With r2SCAN+rVV10, we obtain for NbI2Cl5 (I4mm) a shortest Nb–Cl bond length of 2.24 angstrom and a shortest I–I bond length of 2.90 angstrom. Calculations on Ag3SrBa (Cmcm) with r²SCAN yield a shortest Ag–Ag bond length of 2.79 angstrom, a shortest Sr–Ag bond length of 3.27 angstrom and a shortest Ba–Ag bond length of 3.54 angstrom. Calculations on ZnPt2Ti (I4/mmm) with r²SCAN yield a shortest Pt–Zn bond length of 2.72 angstrom and a shortest Ti–Pt bond length of 2.72 angstrom. With r2SCAN+U, we obtain for NbMnO3F (P21/m) a shortest Nb–O bond length of 1.77 angstrom, a shortest Mn–O bond length of 2.02 angstrom and a shortest Nb–F bond length of 2.16 angstrom.